Calculated properties

Compound; Symmetry; Case; Method; Remark; Result
non-crystalline InGaZnO4 carrying 6.9 OH per nm² of surface; -; "Cl atom (in Cl3Hf; bonded to Hf, and to Ga of the surface) of the adsorbed product of the step O-H* + HfCl4 → O-HfCl3* + HCl, at a coverage of 0.86/nm²"; r2SCAN+rVV10; "one small patch, and a learned potential made the glass; the surface is metastable, as it has a lower form; the product may have lower forms"; "bond length Cl-Hf 2.54 Å; bond length Cl-Ga (to the surface) 2.61 Å; height above the adsorbate-free surface's top heavy atom -1.1 Å"
model ruthenium native oxide, disordered RuO2 on Ru(0001), OH density 3.8 per nm²; -; "reaction O-[C3H9Si]* + HfCl4 → O-HfCl3* + [C3H9Si]Cl at a full inhibitor layer of (dimethylamino)trimethylsilane (bound by SiMe3(NMe2) + H* → SiC3H9* + C2H7N; 2.5 per nm²), 1.57 nm² periodic slab, gas held at 10 Pa"; transition-state theory on rev-vdW-DF2//r2SCAN+rVV10; "not checked against measurements; its electronic state is in doubt; one patch of a glass that a learned potential made; with estimated vibrations"; log10 of the rate constant of the reaction from the adsorbed state in s⁻¹ (250 °C) -13.6
β-Ga2O3; C2/m, No. 12; Ga-site vacancy next to a Ti atom occupying a Ga lattice site, charge 0, spin 1, on the Ga site with 4 O at a mean 1.84 Å and the Ga site with 4 O at a mean 1.84 Å, about C2h symmetry, nucleus: Ga with 4 O at 1.83 to 1.88 Å, 3.25 Å from the atom with the most spin, mean of 4 alike; DD-PBE0 on HSE06 geometries; the isotropic part lacks core polarization; "isotropic ⁶⁹Ga hyperfine coupling a -1.51 MHz; axial ⁶⁹Ga hyperfine coupling b (A∥ = a + 2b) 0.20 MHz"
one Sb atom on free-standing graphene with a six-atom hole (one ring) whose 6 rim atoms are replaced by N; -; where it lands; r2SCAN+rVV10; -; "Bader charge of Sb 1.14 e; Hirshfeld moment of Sb 0.00 μB; net spin moment 0 μB; shortest Sb-N distance 2.22 Å"
gas-phase reaction Al(nBu)Cl2 → AlCl2 + nBu; -; -; a collision-limit estimate on PBE0-D3(BJ); not checked against measurements; "log10 of an upper bound on the high-pressure rate constant in s⁻¹ (200 °C) -15.5; log10 of an upper bound on the high-pressure rate constant in s⁻¹ (300 °C) -9.3; log10 of an upper bound on the high-pressure rate constant in s⁻¹ (400 °C) -4.9"
amorphous Si3N4, surface groups: 4.3 NH2/nm² + 4.3 NH/nm²; -; "(ethylcyclopentadienyl)(pyrrolyl)ruthenium adsorbed on a full inhibitor layer of acetylacetone (enol) (bound by Hacac + NH2* → C5H7O2* + NH3; 3.4 per nm²), surface cell area 1.16 nm²"; transition-state theory on optB88-vdW//r2SCAN+rVV10; "not checked against measurements; one patch of a glass that a learned potential made; the slab has a lower form; with estimated vibrations"; "Arrhenius activation energy of molecular desorption (250 °C) 0.78 eV; log10 of the rate constant of molecular desorption in s⁻¹ (150 °C) 8.6; log10 of the rate constant of molecular desorption in s⁻¹ (250 °C) 10.4; log10 of the rate constant of molecular desorption in s⁻¹ (350 °C) 11.6"
Pca2₁ HfO2 with 3.12% Ba on cation sites, compensated by vacancies on 1.56% of O sites; -; -3% biaxially strained (111) film, disorder represented by a single Hf31BaO63 SQS, concerted polarization flip along the tetragonal pathway; r2SCAN+rVV10; the tetragonal structure is no minimum here, so the path may pass by others; "mean travel of the anions relative to the cations 0.591 Å; effective charge of an anion over its travel -1.94 e"
c-Si; -; substitutional Zn atom next to a substitutional Zn atom, charge 0, spin 1, about D3d symmetry, nucleus: Si with 4 Si at 2.34 to 2.36 Å, 2.34 Å from the atom with the most spin, mean of 12 alike; HSE06; "the ground state is unsure; probably depends on the cell's size"; "net spin on the atom (in its Voronoi cell) 0.016 electrons; net p spin on the atom (in its PAW sphere) 0.007 electrons; net d spin on the atom (in its PAW sphere) 0.002 electrons"
4H-SiC; P63mc; As on Si's site, 4H polytype, quasi-cubic (k) Si site, charge +1, no free-carrier scattering, 1e20 defects/cm³, averaged over directions; PBEsol (partly with r2SCAN force constants) + T-matrix and Boltzmann transport; "the same calculation in r2SCAN missed its lab check on dopants that give free carriers; the defect's scattering is probably a little low"; "lattice thermal conductivity at 300 K (free paths limited by boundaries to 20 nm) 25.9 W/(m K); lattice thermal conductivity at 300 K (free paths limited by boundaries to 100 nm) 57.8 W/(m K); lattice thermal conductivity at 300 K (free paths limited by boundaries to 1000 nm) 111 W/(m K)"
rhombohedral TiBaO3; -; As atom occupying an O lattice site; HSE06; "a charge may not be stable; not checked against measurements"; emission width at 300 K (hole capture at charge -1) 0.55 eV
[Ca(C2H6O7P2)(H2O)5](aq); -; "capped trigonal prismatic, singlet, ligand bound by 2 phosphoryl O, protonated at alcohol O and phosphoryl O ×2; ligand, in any protonation state: 1-hydroxyethane-1,1-diphosphonate"; ωB97M-V/SMD//B3LYP-D4 with no outer waters; -; "HOMO energy -9.408 eV; LUMO energy (may be a diffuse state) 0.457 eV; continuum solvation energy -370.9 kJ/mol; dipole moment 30.00 D"
Mn-for-Sc substitution at the Σ3 (112)[1-10] STGB of L1_2 Al3Sc; -; Γ = 1/1.64 atoms/nm²; RPBE; "not checked against measurements; the cut leaves faces that lie above the crystal's plain ones"; Rice-Wang change in the work of separation per solute atom (negative if embrittling) (solute left where the cleavage finds it) 0.05 eV
the reaction MoO2F2(g) + SiH(CH3)3(g) → Mo(s) + SiF2(g) + 2 CO(g) + 7/2 H2(g) + CH3(g); -; -; optB88-vdW//rev-vdW-DF2; this method missed its lab check, putting depositions too far uphill; "electronic reaction energy 6.59 eV; reaction free energy with each gas at 1 bar (200 °C) 2.30 eV; reaction free energy with each gas at 1 bar (300 °C) 1.57 eV; reaction free energy with each gas at 1 bar (400 °C) 0.84 eV"
bare CoSi2(111) slab whose topmost trilayer is Si–Co–Si; -; "N atom (in C6H18N3Si; bonded to 2 C and Si, and to Si of the surface; one of 2 alike) of reacted SiH(NMe2)3 (split into C6H18N3Si (on Co and Si) and H (on Co)), at a coverage of 0.91/nm²"; r2SCAN ΔSCF on r2SCAN+rVV10 geometries; "not checked against measurements; other products may be lower"; "core-level N 1s binding-energy shift (relative to N bonded to 2 C and Si in gaseous SiH(NMe2)3, after adding the adsorbate-free surface's work function) 1.15 eV; initial-state part of the N 1s shift (relative to N bonded to 2 C and Si in gaseous SiH(NMe2)3, after adding the adsorbate-free surface's work function) 3.73 eV; final-state (screening) part of the N 1s shift (relative to N bonded to 2 C and Si in gaseous SiH(NMe2)3, after adding the adsorbate-free surface's work function) -2.58 eV"
alpha-MoSi2; I4/mmm; Pt on Mo's site; PBEsol; not checked against measurements; "lowest principal value of the elastic dipole (positive if it expands the crystal) -0.5 eV; middle principal value of the elastic dipole (positive if it expands the crystal) 4.9 eV; highest principal value of the elastic dipole (positive if it expands the crystal) 4.9 eV"
pair of neutral Ti and Mn atoms in vacuum; -; lowest-lying state found, central collision (b = 0), energy in the centre-of-mass frame; scalar-relativistic CCSD(T); "not checked against measurements; less sure, as one determinant describes the pair poorly"; "distance of closest approach (at 1 eV) 1.580 Å; distance of closest approach (at 3 eV) 1.423 Å; distance of closest approach (at 10 eV) 1.258 Å"
Fd-3m germanium host with thallium impurities at 3.12% occupancy of the Ge site (1.4×10²¹ cm⁻³); -; periodic neutral impurities, r2SCAN lattice of the undoped host, spin-orbit coupling neglected, conduction band minimum taken at the L point; LAK on r2SCAN geometries; not checked against measurements; "shift of the valence band edge on doping (aligned at the host's cores) 0.297 eV; spectral weight kept by the valence band edge 86 %; share of the valence band edge on Tl 7.2 %; shift of the conduction band edge on doping (aligned at the host's cores) 0.095 eV; spectral weight kept by the conduction band edge 91 %; share of the conduction band edge on Tl 1.9 %"
amorphous indium zinc oxide with an atomic In:Zn ratio of 1:3; -; "Zn atom (bonded to 5 O; 3.77 Å from the defect) at an O vacancy (charge 0; the missing O was bonded to 2 In and 2 Zn; nearest metals Zn at 1.6 Å, Zn at 1.8 Å, In at 1.9 Å, In at 2.8 Å and Zn at 2.9 Å)"; r2SCAN; "such values missed their lab check; a learned potential made the glass"; "quadrupole coupling C_Q of ⁶⁷Zn 15.0 MHz; field-gradient asymmetry η 0.28"
N2/γ-TiAl(110) (Al-terminated); -; -; optB88-vdW//rev-vdW-DF2; the same calculation in rev-vdW-DF2 missed its lab check on binding energies; "harmonic free energy of adsorption at 10 Pa (200 °C) -0.07 eV; harmonic free energy of adsorption at 10 Pa (300 °C) 0.18 eV; harmonic free energy of adsorption at 10 Pa (400 °C) 0.43 eV"
native cobalt oxide, modelled as wurtzite CoO(0001) with 5.7 bridging OH/nm²; -; "HfCl4 adsorbed on a full inhibitor layer of butanethiol (bound by BuSH + OH* → C4H9S* + H2O; 5.7 per nm²), less one molecule per cell,, 1.40 nm² periodic slab, gas held at 10 Pa"; transition-state theory on r2SCAN+rVV10; "not checked against measurements; with estimated vibrations"; log10 of the equilibrium fractional coverage by the intact molecule, ignoring reactions (250 °C) -3.6
amorphous MoO3 with 4.1 OH/nm² (model of the native oxide on Mo); -; reaction O-H* + HfCp2Cl2 → O-Hf(C5H5)2Cl* + HCl (HfCp2Cl2 = dichlorobis(cyclopentadienyl)hafnium), surface cell area 1.46 nm²; r2SCAN+rVV10; "this method missed its lab check on barriers; from a constrained structure, not a true saddle; one patch of a glass that a learned potential made"; "activation barrier (from the adsorbed state) 0.02 eV; transition-state energy (relative to the separated reactants) -1.01 eV"
Si4O5N2 glass; -; reaction Si-O + HF → Si-F + H-O of one molecule with one Si-O bond, r(Si–O) = 1.65 Å, θ(Si–O–Si) = 91°, one bond selected for low E_product, attacked Si CN = 2 (O) + 2 (N), leaving O CN = 2 (Si); transition-state theory on r2SCAN+rVV10; "not checked against measurements; a learned potential made the glass; the attacked bond doesn't fully break; no tunnelling or back reaction"; "log10 of the prefactor in s⁻¹ (including the zero-point term, 25 °C) 13.3; log10 of the rate constant in s⁻¹ (once the molecule is beside the bond, 400 °C) 9.5; log10 of the rate per bond in s⁻¹ (in equilibrium with the gas at 1 bar, 400 °C) 3.0; log10 of the prefactor in s⁻¹ (including the zero-point term, 400 °C) 13.0; log10 of the rate constant in s⁻¹ (once the molecule is beside the bond, 900 °C) 10.9; log10 of the rate per bond in s⁻¹ (in equilibrium with the gas at 1 bar, 900 °C) 4.1"
amorphous In-Ga-Zn oxide (In:Ga:Zn = 5:1:3); -; "H atom (neighbours In at 1.86 Å (which has 5 O), In at 1.96 Å (4 O); nearest O at 2.52 and 2.77 Å) at an O vacancy holding one H (charge +1; as H on metal; the missing O was bonded to 3 In and 1 Zn; nearest metals In at 2.0 Å, In at 2.2 Å, Zn at 2.2 Å, In at 2.7 Å and In at 3.5 Å)"; HSE06 on r2SCAN geometries; "such values missed their lab check, which had only other elements; a learned potential made the glass"; "quadrupole coupling C_Q of ²H 0.067 MHz; field-gradient asymmetry η 0.10"
CH3CH2I adsorbed on Ir(111) precovered with 1.9 hfac per nm²; -; 1.61 nm² cell, hfac: hexafluoroacetylacetonate; rev-vdW-DF2; this method missed its lab check on clean surfaces; adsorption energy (negative if bound) -1.24 eV
amorphous indium zinc oxide with an atomic In:Zn ratio of 1:5; -; "In atom (neighbours O at 2.10, 2.11, 2.18, 2.22 and 2.34 Å; nearest metal Zn at 3.01 Å; 6.63 Å from the defect) at an O vacancy (charge +1; the missing O was bonded to 2 In and 2 Zn; nearest metals Zn at 2.0 Å, In at 2.3 Å, Zn at 2.5 Å, In at 2.9 Å and Zn at 3.3 Å)"; LAK on r2SCAN geometries; "not checked against measurements; a learned potential made the glass; it may ionize in a larger cell; the isotropic part lacks core polarization; this form is never the stable one in HSE06"; "isotropic ¹¹⁵In hyperfine coupling 89.0 MHz; principal ¹¹⁵In hyperfine value (smallest in size) 88.0 MHz; principal ¹¹⁵In hyperfine value (middle in size) 89.0 MHz; principal ¹¹⁵In hyperfine value (largest in size) 89.0 MHz"
AgCsCl3; I4/mmm, No. 139; crystal structure from r2SCAN; HSE06 + Boltzmann transport with a constant mean free path; "not checked against measurements; without dispersion, so weakly bound layers or chains may lie too far apart"; "transverse orbital magnetoresistance Δρ/ρ (averaged over three axes, with field times mean free path at 100 T nm) 1.6 %; transverse orbital magnetoresistance Δρ/ρ (averaged over three axes, with field times mean free path at 1000 T nm) 55 %; longitudinal orbital magnetoresistance Δρ/ρ (averaged over three axes, with field times mean free path at 100 T nm) 0.27 %; longitudinal orbital magnetoresistance Δρ/ρ (averaged over three axes, with field times mean free path at 1000 T nm) 5.0 %"
methylated amorphous SiO2 (a model of SiOCH), with 2.8 Si-CH3 and 1.4 OH per nm²; -; "reaction MeSO3H → O3SMe* + H* (by O-H scission, opening one of the surface's Si-O bonds; MeSO3H = methanesulfonic acid), 1.45 nm² cell"; optB88-vdW//r2SCAN+rVV10; "r2SCAN+rVV10 missed its lab check on barriers; one patch of a glass that a learned potential made; the slab may have a lower form"; "activation barrier (from the adsorbed state) 1.54 eV; transition-state energy (relative to the separated reactants) 0.44 eV"
amorphous In-Ga-Zn oxide (In:Ga:Zn = 1:4:1); -; "In atom (bonded to 6 O; 3.19 Å from the defect) at interstitial H (charge -1; as H on metal; nearest metals Ga at 1.6 Å, Ga at 2.9 Å, Ga at 3.1 Å, In at 3.2 Å and In at 3.2 Å)"; LAK on r2SCAN geometries; "such values missed their lab check, which had only other elements; a learned potential made the glass; usually not the lowest form at this charge; includes a lasting rearrangement of the glass"; quadrupole coupling C_Q of ¹¹⁵In 74 MHz
C54 TiGe2; Fddd, No. 70; a < b < c; RPBE; not checked against measurements; "product ρλ of resistivity and mean free path (constant mean free path, along a) 13.0 ×10⁻¹⁶ Ω m²; product ρλ of resistivity and mean free path (constant mean free path, along b) 15.1 ×10⁻¹⁶ Ω m²; product ρλ of resistivity and mean free path (constant mean free path, along c) 15.6 ×10⁻¹⁶ Ω m²; product ρλ of resistivity and mean free path (constant mean free path, averaged over directions) 14.5 ×10⁻¹⁶ Ω m²"
gas-phase ligand exchange Ir(acac)(CO)2 + SiH(CH3)3 → IrH(CO)2 + Si(CH3)3(OC(CH3)(CHC(CH3)(O))); -; acac: acetylacetonate; ωB97X-D3(BJ); -; "Ir-O distance (reacting bond in the first reactant) 2.04 Å; Ir-O Mayer bond order (reacting bond in the first reactant) 0.94; Hirshfeld charge on the Ir in the first reactant 0.09 e; Si-H distance (reacting bond in the second reactant) 1.49 Å; Si-H Mayer bond order (reacting bond in the second reactant) 0.94; Hirshfeld charge on the Si in the second reactant 0.36 e"
Co(PF3)2 adsorbed on Co(0001); -; -; RPBE//rev-vdW-DF2; "the same calculation in rev-vdW-DF2 missed its lab check; a bond is so stretched that an adsorbate may be little more than its pieces; a ligand is bound by another atom than usual"; formation energy (against Co(s), HF(g), PH3(g) and H2(g)) -2.28 eV
vacant O site in amorphous In–Ga–Zn oxide (In:Ga:Zn = 3:1:1); -; sample-averaged value; r2SCAN; "a learned potential made the glass; not checked against measurements"; long-range migration barrier from the deepest site (charge +2) 1.31 eV